crystal & case & method & remark & binding energy (positive if bound) relative to 2 separate atoms of interstitial H 4.7 Å into the amorphous Al2O3 (Fermi level at the CBM of amorphous ZrO2) [eV] \\
\hline
missing O atom with 2 H atoms added, near the boundary of amorphous ZrO2 on amorphous Al2O3 & depth in a-Al2O3 = 0.1 Å, relative to interface 1 & DFT-r2SCAN & one site in one model; not checked against measurements & 0.68 \\